Calculated properties

DFT-PBE run on Ca2WN2 (C2/m) finished: a-axis length = 11.04 Å, unit-cell edge length b = 5.168 Å, length of lattice vector c = 6.611 Å, density ρ = 5.771 g/cm³, mean NN distance = 2.125 Å, conventional-cell β = 117.0 °